First-principles data

Task: estimate the r2SCAN result for MnIr2B3 (No. 189).
Answer: density 13.24 g/cm³, energy above competing phases 135 meV/atom, cohesive energy 6.20 eV/atom and states at Fermi level 0.27 per eV per atom

Q: What does PBE give for Ac2Pt2Sn (No. 127)?
A: The density is 11.75 g/cm³, the energy above competing phases is 19 meV/atom, the cohesive energy is 5.35 eV/atom and the states at Fermi level is 0.47 per eV per atom.